Computed values

According to PBEsol, a Sc-on-Zr substitution in ordered Hf₀.₅Zr₀.₅C [P4/mmm] (1 out of 8) has a near-Fermi-level density of states (DOS, window half-width ≈ 0.4 eV) of 0.159 states/eV per atom.
According to PET-OMat-S (machine-learned potential), the (100) surface of gamma-P3N5 [Imm2] (5.2 Å film) has a surface energy σ of 1.7 J m-2.
At the PW91 level, the ordered PtGe₀.₅Si₀.₅ (100) surface [Pmn2₁] (7.3 Å thin film) shows a near-Fermi-level density of states (DOS, window half-width ≈ 0.2 eV) of 0.411 states/eV per atom.
According to PBE, the NiAl (001) surface [Pmmn] (20.4 Å thin film) has a nearest-neighbor distance averaged over all atoms of 2.457 Å, a geometric slab thickness excluding atomic radii of 18.64 Å and a shortest interatomic distance of 2.440 Å.
According to LDA, a Cl-on-Se substitution in Li₃PSeS₃ [Cm] (1 out of 8) has a cell length a of 7.911 Å, a lattice constant b of 7.778 Å, a c-axis length of 6.266 Å, an average nearest-neighbor distance at the 4-coordinate dopant site of 2.409 Å and a relative variation of the volume per atom of 0.183 %.
According to r2SCAN, an O-on-C substitution in Zr₂TaC [P6₃/mmc] (12.5% O doping) has a cell length a of 3.216 Å, a c-axis length of 15.48 Å, an average nearest-neighbor distance at the 6-coordinate dopant site of 2.306 Å and a relative variation of the volume per atom of -0.177 %.
According to BLYP, the Na₂CdCl₄ (010) surface [Pbam] (17.7 Å thin film) has an E_vac − E_VBM of 7.1 eV.
According to PBEsol, a W-on-Ta substitution in ordered LiTa₀.₅Nb₀.₅O₃ [R3̄] (1 out of 4) has a cell length a of 5.172 Å, a c-axis length of 13.69 Å, an average nearest-neighbor distance at the 6-coordinate dopant site of 1.935 Å and a relative variation of the volume per atom of -0.040 %.
According to LDA+SOC, a two-dimensional (2D) nanosheet of HfSeTe [P3m1] (4-layer slab) has a near-Fermi-level density of states (DOS, window half-width ≈ 0.2 eV) of 0.245 states/eV per atom.
According to WC, L10 CuNi [P4/mmm] (remark: doubtful) has a bulk resistivity × MFP, c direction of 9.101 10⁻¹⁶ Ω m².
At the r2SCAN level, a C-on-N substitution (next to 3 Al and 1 Ga) in Ga₅AlN₃P₃ [P3m1] (1 out of 9) shows a cell length a of 3.487 Å, a c-axis length of 17.48 Å, an average nearest-neighbor distance at the 4-coordinate dopant site of 2.049 Å and a relative variation of the volume per atom of -0.187 %.
At the LDA level, the (11-20) surface of hcp Ir [P63/mmc] (8.3 Å film) (remark: doubtful: it includes the strain energy of another functional's geometry) shows a surface energy σ of 3.5 J m-2.